Computed values

* hexagonal zirconium monosulfide (ZrS) [P63mc]: r2SCAN meta-GGA energy relative to the P4/nmm phase 382.8 meV per atom
* Ba7FeBi2O2 [I4/mmm]: r2SCAN meta-GGA (remark: doubtful) density of states N(E) averaged over approximately EF ± 0.4 eV 0.395 states/eV per atom, spin polarization around the Fermi energy -2.44 %
* orthorhombic Hg4MgSe4Te [Imm2]: DFT (PBEsol) E_form -0.34 eV atom⁻¹
* rhombohedral AsRhF6 [R-3]: HSE06 hybrid DFT calculated band-gap energy 3.32 eV
* ZrSnPtTe6 [Cm]: DFT (PBEsol) E_form -0.42 eV atom⁻¹
* tetragonal FeRhPt [I4mm], +1.2% [001]/[100] shear strain: MS-B86bl (remark: not the ground state) total magnetic moment per atom 1.15 μB per atom
* Mg2Sn4Se5Te [P3m1]: PET-OMAD-S (machine-learned potential) arithmetic mean of the Voigt and Reuss shear moduli 26.12 GPa, isotropic Young's modulus in the Voigt–Reuss–Hill (VRH) scheme 66.96 GPa, C11 79.88 GPa, C12 29.51 GPa, C13 40.95 GPa, C33 78.64 GPa
* HfNbCoGe2 [C2/m]: r2SCAN meta-GGA density of states N(E) averaged over approximately EF ± 0.2 eV 0.467 states/eV per atom
* NbW3S2Se6 [P-6m2]: rev-vdW-DF2 E_form -0.71 eV atom⁻¹
* ZrPt6Ag [P4/mmm], +2.4% biaxial strain in the (001) plane, other dimensions held: SCAN density of states N(E) averaged over approximately EF ± 0.2 eV 0.895 states/eV per atom
* Ta11W [Cmmm]: r2SCAN meta-GGA longest center-to-vertex distance in the W coordination polyhedron 2.832 Å
* orthorhombic MoGa2SbO8 [Cmmm]: HSE06 hybrid DFT (remark: not the ground state) total magnetic moment per atom 0.08 μB per atom
* NbRh2 [Fd-3m], on the lattice of NbCo2: DFT (PBEsol) bulk modulus B0 640 GPa
* Ni9AlSn2 [P4/mmm]: MACE-MPA-0 (machine-learned potential) E_form -0.26 eV atom⁻¹
* tetragonal V2RhNi [P4/mmm]: HISS density of states N(E) averaged over approximately EF ± 0.2 eV 0.648 states/eV per atom, Fermi velocity averaged over the Fermi surface 5.124 10⁵ m/s
* orthorhombic HfCuSn [Pnma]: DFT (PBEsol) E_form -0.33 eV atom⁻¹